Computed values

[r2SCAN] tetragonal La5CuGa4 (space group P4/mmm): interband ε2 (3 eV) = 9.5, interband ε2 (5 eV) = 7.0
[r2SCAN] hexagonal Nb3ZnC2 (space group P63/mmc): interband ε2 (3 eV) = 17, interband ε2 (5 eV) = 9.1